Simulation summary

* TiWO5 in Pmc21, -2% biaxial strain in the (001) plane: PBE d<sub>max</sub> from W to its first coordination shell 1.944 angstrom, out-of-plane strain normal to (001) 0.739 %